compound; space group; theory; conduction-band density of states effective mass [mₑ]; lightest principal electron mass [mₑ]; electron effective mass in the heaviest direction [mₑ]; interband spacing to the next-higher band at the electron band edge [eV]; DOS effective mass md* for holes [mₑ]; mh* along the lightest direction [mₑ]
KNaCdO2; C2/c; DFT-r2SCAN; 0.37; 0.36; 0.40; 3.46; 2.25; 1.50
Cu2MgSiSe4; Pmn21; DFT-r2SCAN; 0.177; 0.175; 0.202; 0.68; 1.217; 0.408